First-principles data

According to r2SCAN+rVV10 with HSE06 band edges, IrO2 (100)/CaSc2O4 (100), coincidence cell 3 (remark: this method failed a lab check: a barrier's change between two metals on one substrate) has an n-type SBH of 3.72 eV and a p-type SBH of 1.48 eV.
At the r2SCAN+rVV10 with HSE06 band edges level, BaO (100) on a Ba3P2O8 (01-15) substrate shows a valence band discontinuity ΔE_v (positive if higher in BaO) of 2.17 eV and a conduction band discontinuity ΔE_c (positive if higher in BaO) of -1.67 eV.
At the r2SCAN+rVV10 level, P42/nmc HfO2(101) on P-3m1 Hf2N2S(0001) shows a work of interfacial separation of 2.94 J m⁻², a d_min (film–substrate) of 2.05 Å and an interface dipole potential of 0.182 eV.
At the DFT (r2SCAN) level, Be1 P2 Zn2 (P4_2/nmc) shows a calculated electronic band gap of 1.13 eV.